Computed values

compound & system & functional & remark & jump barrier into an adjacent tungsten vacancy [eV] \\
\hline
Bi_W in a-W2C & unweighted average over sites & r2SCAN & not checked against measurements; a learned potential made the glass; some hops don't start from their lowest state; only 2 sites gave a value; sites were chosen for an easy hop of the host's atom & 0.40 \\
K_W in a-W36Si14N50 & unweighted average over sites & PBEsol on r2SCAN geometries & not checked against measurements; a learned potential made the glass; the glass settled further at some sites; only 1 site gave a value; sites were chosen for an easy hop of the host's atom & 0.42 \\
Ga_W in a-WSi2 & unweighted average over sites & r2SCAN & not checked against measurements; a learned potential made the glass; sites were chosen for an easy hop of the host's atom & 0.67 \\